{"compound": "amorphous InGaZnO4 with a low mass density of 4.75 g cm⁻³", "system": "In atom (bonded to 6 O; 3.96 Å from the defect) at an O vacancy (charge 0; the missing O was bonded to 1 In, 1 Ga and 2 Zn; nearest metals Zn at 2.1 Å, Ga at 2.2 Å, In at 2.3 Å, Zn at 2.4 Å and Zn at 3.0 Å)", "method": "LAK on r2SCAN geometries", "remark": "such values missed their lab check, which had only other elements; a learned potential made the glass", "quadrupole coupling constant C_Q of ¹¹⁵In [MHz]": 156}
{"compound": "amorphous In2O3", "system": "In atom (bonded to 6 O; 2.90 Å from the defect) (the higher in coupling of 2 such) at interstitial H (charge -1; as a hydroxyl; nearest metals In at 2.9 Å, In at 2.9 Å, In at 2.9 Å, In at 3.0 Å and In at 3.0 Å)", "method": "LAK on r2SCAN geometries", "remark": "such values missed their lab check, which had only other elements; a learned potential made the glass; it may ionize in a larger cell; metals trap two of the electrons, and in HSE06 such forms are almost never as stable as charge +1; includes a lasting rearrangement of the glass; the sign means little, as η is near 1", "quadrupole coupling constant C_Q of ¹¹⁵In [MHz]": 220}